Computed values

Pt2Pd6AsP (Cm) by LAK (remark: doubtful: it includes the strain energy of another functional's geometry) -> energy relative to the composition-weighted average of PtPd3P and PtPd3As in their C2/m forms 3.948 meV per atom